DFT results

Q: What does MACE-MPA-0 (machine-learned potential) give for a neutral Ba self-interstitial in ZrScBa₂O₆ in Fm3̄m (30-atom cell, from the pure elements)?
A: The E_form is 2.36 eV.

Q: What does PBEsol give for a neutral vacant C site (site 4 of 5) in TiSi₄C₅ in Cm (30-atom cell, from the pure elements) (remark: doubtful)?
A: The E_form is 2.62 eV.

Q: What does LDA give for a neutral vacant In site (site 1 of 3) in GaIn₅P₄Sb₂ in C222 (24-atom cell, from the pure elements) (remark: doubtful: it includes the strain energy of another functional's geometry)?
A: The E_form is 2.63 eV.

Q: What does r²SCAN give for a neutral Au antisite on the Ca site in Ga₄Au₂YCa in Amm2 (32-atom cell, from the pure elements)?
A: The E_form is 2.59 eV.

Q: What does PBEsol give for a neutral Hf vacancy (10-fold site) in Hf2FeSi2 in C2/m (30-atom cell, from the pure elements)?
A: The E_form is 4.15 eV.

Q: What does r²SCAN give for a neutral vacant Zn site (site 1 of 3) in Zn₅Hg₂Te₇ in I4̄m2 (28-atom cell, from the pure elements)?
A: The E_form is 2.51 eV.

Task: estimate the MACE-MPA-0 (machine-learned potential) result for a neutral Cu self-interstitial in MnCuTe₂ in P4̄m2 (32-atom cell, from the pure elements).
Answer: E_form 0.22 eV

Q: What does PBEsol give for a neutral In interstitial in YIn3Te4 in R-3m (32-atom cell, from the pure elements) (remark: doubtful)?
A: The E_form is 1.01 eV.

Task: estimate the r²SCAN result for a neutral Hf antisite on the Sc site in CuHfSc in I4mm (27-atom cell, from the pure elements).
Answer: E_form -0.17 eV

Task: estimate the HSE06 result for a neutral vacant Ba site in Sn₃Ag₂Ba in P6/mmm (36-atom cell, from the pure elements) (remark: doubtful: it includes the strain energy of another functional's geometry).
Answer: E_form 2.70 eV

Q: What does MACE-MPA-0 (machine-learned potential) give for a neutral vacant Au site (next to 1 Au and 2 Ge) in Au₃Ba₂Ge in Pmm2 (24-atom cell, from the pure elements)?
A: The E_form is 1.36 eV.

Q: What does HSE06 give for a neutral Sc antisite on the Zn site in ZnSc₃O in Pm3̄m (40-atom cell, from the pure elements) (remark: doubtful: it includes the strain energy of another functional's geometry)?
A: The E_form is 2.34 eV.

Task: estimate the PBEsol result for a neutral Sn vacancy (site 8 of 8) in Sn4SiGe3 in Pm (32-atom cell, from the pure elements) (remark: doubtful: a label or description may not fit the structure that was computed).
Answer: E_form 0.44 eV

Task: estimate the PBEsol result for a neutral vacant Al site (site 5 of 5) in Al₉Ni₂ in P2₁/c (44-atom cell, Al-rich).
Answer: E_form 1.23 eV

Q: What does r2SCAN+D3(BJ)-ATM+SOC give for a neutral N interstitial in TiNb3C2N2 in I4/mmm (32-atom cell, from the pure elements)?
A: The E_form is 3.30 eV.

Q: What does r²SCAN give for neutral C at an interstitial site in Sn₂Al₃CoSc₃ in P31m (27-atom cell, from the pure elements)?
A: The E_form is 0.52 eV.

Task: estimate the TM result for neutral He at an interstitial site in NiPdGe in P4/nmm (24-atom cell, from the pure elements) (remark: doubtful: it includes the strain energy of another functional's geometry).
Answer: E_form 3.10 eV

Q: What does PET-OMat-S+D3(BJ) (machine-learned potential) give for a neutral vacant Se site (site 2 of 3) in Sb₆S₂Se₃Te₄ in P1 (30-atom cell, from the pure elements)?
A: The E_form is 1.49 eV.

Task: estimate the HSE06 result for neutral H at an interstitial site in AgPt₃Sc₄ in R3̄m (32-atom cell, from the pure elements) (remark: doubtful: it includes the strain energy of another functional's geometry).
Answer: E_form -0.02 eV

Task: estimate the PBEsol result for a neutral Si vacancy in Ca5Si2Bi in Fmmm (32-atom cell, from the pure elements).
Answer: E_form 2.30 eV

Task: estimate the HSE06 result for a neutral Si antisite on the Ni site (4-fold site) in ZnNi₃La₂Si₄ in P4̄m2 (30-atom cell, from the pure elements) (remark: doubtful: it includes the strain energy of another functional's geometry).
Answer: E_form 0.25 eV

Task: estimate the r2SCAN+SOC result for a neutral vacant W site (site 1 of 2) in SnW₂TaS₈ in P3m1 (36-atom cell, from the pure elements) (remark: doubtful: it includes the strain energy of another functional's geometry).
Answer: E_form 5.03 eV

Task: estimate the optPBE-vdW result for neutral H at an interstitial site in Ni₃Pt₃Fe₂ in Pmmm (32-atom cell, from the pure elements) (remark: doubtful: it includes the strain energy of another functional's geometry).
Answer: E_form 0.65 eV

Task: estimate the r2SCAN+SOC result for a neutral Cd antisite on the Cu site in CdCu₂GeS₂Te₂ in Fmm2 (32-atom cell, from the pure elements) (remark: doubtful: it includes the strain energy of another functional's geometry).
Answer: E_form 0.26 eV

Q: What does r²SCAN give for a neutral In antisite on the Al site in Al₂GaInN₄ in I4̄2m (40-atom cell, from the pure elements)?
A: The E_form is 3.22 eV.

Q: What does OFR2 give for neutral H at an interstitial site in InAuMg in P6̄2m (27-atom cell, from the pure elements) (remark: doubtful: it includes the strain energy of another functional's geometry)?
A: The E_form is 0.57 eV.

Q: What does PET-OMat-S (machine-learned potential) give for a neutral vacant Zn site in ZnHf₂C in R3̄m (28-atom cell, from the pure elements)?
A: The E_form is 1.74 eV.

Task: estimate the PBEsol result for a neutral vacant Zn site (site 3 of 5) in Zn₅Mg₃S₅Te₃ in P3m1 (48-atom cell, from the pure elements).
Answer: E_form 3.41 eV

Task: estimate the HSE06 result for a neutral vacant Ru site in RuV₅Si₂ in P4̄m2 (32-atom cell, from the pure elements) (remark: doubtful: it includes the strain energy of another functional's geometry).
Answer: E_form 4.41 eV

Task: estimate the r²SCAN result for a neutral Ge-on-Na antisite (site 1 of 2) in Na2CdGeO4 in I-4 (40-atom cell, from the pure elements).
Answer: E_form 4.08 eV

Q: What does r2SCAN-L give for a neutral vacant Se site (site 1 of 3) in cadmium selenide (CdSe) in R3m (24-atom cell, Se-rich) (remark: doubtful: it includes the strain energy of another functional's geometry)?
A: The E_form is 2.74 eV.

Q: What does r2SCAN+D3(BJ) give for a neutral Pd vacancy (next to 6 Ag, 2 Mg and 4 Pd) in MgPd6Ag5 in C2/m (36-atom cell, from the pure elements)?
A: The E_form is 1.36 eV.